formula & space group & functional & mean electron effective mass [m_e] \\
\hline
C$_{11}$H$_{13}$NO & P2$_1$, No. 4 & r2SCAN+rVV10 & 2.10 \\
KCON$_5$ & P2$_1$/c, No. 14 & DFT-r2SCAN & 8.10 \\
BaSi7N10 & Pc & DFT-r2SCAN & 0.77 \\
CaSnVO$_5$ & C2/c, No. 15 & r2SCAN+U & 5.10 \\